First-principles data

Within r²SCAN on r²SCAN+rVV10 geometries, Si in place of Hf at the 180° domain wall on (010) in polar orthorhombic (Pca21) HfO2 (with the tetragonal pattern kept and the polar layers in register, at +1% biaxial strain across the polar axis, charge 0, defect at (0, 0, 0) of the non-polar parent's cell, one defect per 53 Å² of wall) (remark: not checked against measurements) is found to have a size of its energy difference between the two domains of 0.001 eV.

V_O at the 180° (010) DW in polar o-phase HfO₂ (Pca2_1) (with the tetragonal pattern kept and the polar layers in register, at -2% biaxial strain across the polar axis, charge +2, defect at (0.25, 0.75, 0.25) of the non-polar parent's cell, 3-fold O site, one defect per 52 Å² of wall) was studied in LDA on r²SCAN+rVV10 geometries (remark: not checked against measurements; the two domains differ here, though by symmetry they shouldn't; the periodic cell distorts the wall's potential step; uncorrected for its images' field, which can attract the wall), where its size of its energy difference between the two domains equals 0.090 eV.